Computed values

[r2SCAN-D4//ωB97X-D3(BJ)] gas-phase reaction e + SiFClBr2 → SiFBr2 + Cl⁺ + 2e (remark: not checked against measurements): thermochemical threshold at 0 K = 17.58 eV